Simulation summary

compound & space group & system & method & remark & result \\
\hline
platinum (Pt) & Fm3̄m & Ta substituting for Pt at the unstable stacking fault for 1/6[112̄] slip on (111) & PBEsol on r2SCAN geometries & not checked against measurements & segregation energy at the site closest to the fault plane (negative = bound) -0.066 eV; ΔE_seg (most favorable site near the fault, negative = segregation favored) -0.092 eV \\
single Zr-for-Co substitution 0.1 Å under the mixed Co–Si termination of CoSi(100) & - & - & BEEF-vdW on rescaled rev-vdW-DF2 geometries & the same calculation in rev-vdW-DF2 missed its lab check on pure metals & ΔE_seg (this site minus the equivalent site at 4.3 Å depth) -2.65 eV \\